Simulation summary

According to r2SCAN on HSE06 geometries, a pair made of Be replacing B and Be replacing B in c-BN (charge -1, spin 1/2, about C2v symmetry, nucleus: B with 4 N at 1.49 to 1.58 Å, 1.49 Å from the atom with the most spin, mean of 2 alike) has a CQ(¹¹B) of -0.71 MHz and a site spin magnetisation (Voronoi-cell integration) of -0.006 electrons.